compound  case  method  remark  result
reaction Ru(EtCp)(dmpd)* → Ru(EtCp)* + dmpd* on Ru(0001) precovered with 5.0 H per nm²  1.59 nm² cell, dmpd: 2,4-dimethylpentadienyl  harmonic transition-state theory on r2SCAN+rVV10//rev-vdW-DF2  the same calculation in rev-vdW-DF2 missed its lab check on clean surfaces' barriers; the search may have missed a lower arrangement of the layer; DFT didn't follow the whole path; may be too fast, as any rise to the separated fragments isn't counted  decadic logarithm of the forward rate coefficient in s⁻¹ at 200 °C 7.0; decadic logarithm of the forward rate coefficient in s⁻¹ at 300 °C 8.1; decadic logarithm of the forward rate coefficient in s⁻¹ at 400 °C 8.8
the reaction SiF2I* → SiFI* + F* on Ni-terminated δ-Ni2Si(100) (axes b < a < c)  -  harmonic transition-state theory on optB88-vdW//rev-vdW-DF2  the same calculation in rev-vdW-DF2 missed its lab check on barriers; a bond is so stretched that an adsorbate may be little more than its pieces  decadic logarithm of the forward rate coefficient in s⁻¹ at 200 °C 0.4; decadic logarithm of the forward rate coefficient in s⁻¹ at 300 °C 2.6; decadic logarithm of the forward rate coefficient in s⁻¹ at 400 °C 4.1
H transfer to the surface, SiHOC(CH3)(CHC(CH3)(O))* → SiOC(CH3)(CHC(CH3)(O))* + H*, on Mo(321)  -  harmonic transition-state theory on RPBE//rev-vdW-DF2  -  decadic logarithm of the forward rate coefficient in s⁻¹ at 200 °C 13.0; decadic logarithm of the forward rate coefficient in s⁻¹ at 300 °C 13.1; decadic logarithm of the forward rate coefficient in s⁻¹ at 400 °C 13.1; log10(k_rev/s⁻¹) at 300 °C, per site at unit coverages 8.0
decomposition of surface-bound CF into carbon and F adatoms on Rh(111)  -  harmonic transition-state theory on RPBE//rev-vdW-DF2  -  decadic logarithm of the forward rate coefficient in s⁻¹ at 200 °C -3.2; decadic logarithm of the forward rate coefficient in s⁻¹ at 300 °C -0.3; decadic logarithm of the forward rate coefficient in s⁻¹ at 400 °C 1.7; log10(k_rev/s⁻¹) at 300 °C, per site at unit coverages 4.4
the reaction Al(CH3)2(Cp)* → Al(CH3)2* + (Cp)* on Al/Ir-terminated IrAl(110)  -  harmonic transition-state theory on optB88-vdW//rev-vdW-DF2  the same calculation in rev-vdW-DF2 missed its lab check on barriers  decadic logarithm of the forward rate coefficient in s⁻¹ at 200 °C 8.3; decadic logarithm of the forward rate coefficient in s⁻¹ at 300 °C 9.3; decadic logarithm of the forward rate coefficient in s⁻¹ at 400 °C 9.9; log10(k_rev/s⁻¹) at 300 °C, per site at unit coverages 9.3; reactive sticking coefficient at 300 °C (log10) 0.0
the reaction Mo(CO)2* → Mo(CO)* + CO* on Si-terminated tetragonal MoSi2(112)  -  harmonic transition-state theory on RPBE//rev-vdW-DF2  -  decadic logarithm of the forward rate coefficient in s⁻¹ at 200 °C -3.3; decadic logarithm of the forward rate coefficient in s⁻¹ at 300 °C -0.5; decadic logarithm of the forward rate coefficient in s⁻¹ at 400 °C 1.4; log10(k_rev/s⁻¹) at 300 °C, per site at unit coverages 10.5
the reaction C2H4* → 2 CH2* on Ni(111)  -  harmonic transition-state theory on r2SCAN+rVV10//rev-vdW-DF2  the same calculation in rev-vdW-DF2 missed its lab check on barriers  decadic logarithm of the forward rate coefficient in s⁻¹ at 200 °C 3.6; decadic logarithm of the forward rate coefficient in s⁻¹ at 300 °C 5.2; decadic logarithm of the forward rate coefficient in s⁻¹ at 400 °C 6.4; log10(k_rev/s⁻¹) at 300 °C, per site at unit coverages 8.3; reactive sticking coefficient at 300 °C (log10) -0.3
Ru(CH3C(CH2)CH3)F4* dissociation to RuF4* and CH3C(CH2)CH3* on Al-terminated RuAl(100)  -  harmonic transition-state theory on optB88-vdW//rev-vdW-DF2  the same calculation in rev-vdW-DF2 missed its lab check on barriers; only an estimate, as no saddle converged  decadic logarithm of the forward rate coefficient in s⁻¹ at 200 °C 5.1; decadic logarithm of the forward rate coefficient in s⁻¹ at 300 °C 6.7; decadic logarithm of the forward rate coefficient in s⁻¹ at 400 °C 7.8; log10(k_rev/s⁻¹) at 300 °C, per site at unit coverages 9.3
reaction Ti(N(CH3)2)2(NH)Cl* → Ti(N(CH3)2)2Cl* + NH* on N/Ti-terminated TiN(100)  -  harmonic transition-state theory on r2SCAN+rVV10//rev-vdW-DF2  the same calculation in rev-vdW-DF2 missed its lab check on barriers  decadic logarithm of the forward rate coefficient in s⁻¹ at 200 °C -16.3; decadic logarithm of the forward rate coefficient in s⁻¹ at 300 °C -11.0; decadic logarithm of the forward rate coefficient in s⁻¹ at 400 °C -7.3; log10(k_rev/s⁻¹) at 300 °C, per site at unit coverages 7.1
reaction TiF* + H* → Ti* + HF* on Si/Ti-terminated C54-TiSi2(131) (axes a < b < c)  -  harmonic transition-state theory on optB88-vdW//rev-vdW-DF2  the same calculation in rev-vdW-DF2 missed its lab check on barriers; only an estimate, as no saddle converged  base-10 logarithm of the per-site forward rate constant in s⁻¹ at 200 °C and unit coverages -8.5; base-10 logarithm of the per-site forward rate constant in s⁻¹ at 300 °C and unit coverages -4.6; base-10 logarithm of the per-site forward rate constant in s⁻¹ at 400 °C and unit coverages -1.8; log10(k_rev/s⁻¹) at 300 °C, per site at unit coverages 13.1
CH3I(ads) → CH3(ads) + I(ads) on Al-terminated θ-phase CuAl2(001)  -  harmonic transition-state theory on optB88-vdW//rev-vdW-DF2  the same calculation in rev-vdW-DF2 missed its lab check on barriers  decadic logarithm of the forward rate coefficient in s⁻¹ at 200 °C 6.6; decadic logarithm of the forward rate coefficient in s⁻¹ at 300 °C 7.6; decadic logarithm of the forward rate coefficient in s⁻¹ at 400 °C 8.3; log10(k_rev/s⁻¹) at 300 °C, per site at unit coverages -7.4; reactive sticking coefficient at 300 °C (log10) -2.6
detachment of C2H5 from surface-bound Cu(C2H5), with both C2H5 and Cu staying adsorbed, on Cu(111)  -  harmonic transition-state theory on RPBE//rev-vdW-DF2  -  decadic logarithm of the forward rate coefficient in s⁻¹ at 200 °C 4.0; decadic logarithm of the forward rate coefficient in s⁻¹ at 300 °C 5.4; decadic logarithm of the forward rate coefficient in s⁻¹ at 400 °C 6.4; log10(k_rev/s⁻¹) at 300 °C, per site at unit coverages 11.1
loss of one H atom from adsorbed AlH3 to the Al/Co-terminated CoAl(110) surface, leaving AlH2* and H*  -  harmonic transition-state theory on rev-vdW-DF2  this method missed its lab check on barriers  decadic logarithm of the forward rate coefficient in s⁻¹ at 200 °C 13.0; decadic logarithm of the forward rate coefficient in s⁻¹ at 300 °C 13.1; decadic logarithm of the forward rate coefficient in s⁻¹ at 400 °C 13.1; log10(k_rev/s⁻¹) at 300 °C, per site at unit coverages 11.8; reactive sticking coefficient at 300 °C (log10) 0.0
reaction of adsorbed ZnF with adsorbed H to form adsorbed Zn and adsorbed HF on Ir(111)  -  harmonic transition-state theory on rev-vdW-DF2  this method missed its lab check on barriers; the saddle is only one stage's, and another may be higher; DFT didn't follow the whole path  base-10 logarithm of the per-site forward rate constant in s⁻¹ at 200 °C and unit coverages 4.5; base-10 logarithm of the per-site forward rate constant in s⁻¹ at 300 °C and unit coverages 6.0; base-10 logarithm of the per-site forward rate constant in s⁻¹ at 400 °C and unit coverages 6.9; log10(k_rev/s⁻¹) at 300 °C, per site at unit coverages 12.8
SiCl2OC(CH3)(CHC(CH3)(O))(a) fragmentation to acac(a) + SiCl2(a) on (110)-oriented CsCl-type RuSi with Ru and Si in the terminating layer  acac: acetylacetonate  harmonic transition-state theory on RPBE//rev-vdW-DF2  -  decadic logarithm of the forward rate coefficient in s⁻¹ at 200 °C 1.3; decadic logarithm of the forward rate coefficient in s⁻¹ at 300 °C 3.3; decadic logarithm of the forward rate coefficient in s⁻¹ at 400 °C 4.8; log10(k_rev/s⁻¹) at 300 °C, per site at unit coverages 6.3
transformation of surface-bound Ta(NH)Br2 into surface-bound Ta(HBr)NBr on the nitrogen-terminated (10-11) face of epsilon-TaN  -  harmonic transition-state theory on optB88-vdW//rev-vdW-DF2  the same calculation in rev-vdW-DF2 missed its lab check on barriers; only an estimate, as no saddle converged  decadic logarithm of the forward rate coefficient in s⁻¹ at 200 °C -12.5; decadic logarithm of the forward rate coefficient in s⁻¹ at 300 °C -7.9; decadic logarithm of the forward rate coefficient in s⁻¹ at 400 °C -4.6; 300 °C reverse rate constant, log10(k/s⁻¹) 10.4
MoO2(NH)Br(ad) → MoO2NBr(ad) + H(ad) on β-Mo2N(001) (Mo/N-terminated)  -  harmonic transition-state theory on optB88-vdW//rev-vdW-DF2  the same calculation in rev-vdW-DF2 missed its lab check on barriers; the program warned about an electronic state  decadic logarithm of the forward rate coefficient in s⁻¹ at 200 °C -2.6; decadic logarithm of the forward rate coefficient in s⁻¹ at 300 °C 0.2; decadic logarithm of the forward rate coefficient in s⁻¹ at 400 °C 2.2
the reaction CH2N* → HCN* + H* on Al/Sc-terminated Al3Sc(111)  -  harmonic transition-state theory on RPBE//rev-vdW-DF2  -  decadic logarithm of the forward rate coefficient in s⁻¹ at 200 °C 2.7; decadic logarithm of the forward rate coefficient in s⁻¹ at 300 °C 4.5; decadic logarithm of the forward rate coefficient in s⁻¹ at 400 °C 5.7; log10(k_rev/s⁻¹) at 300 °C, per site at unit coverages 7.5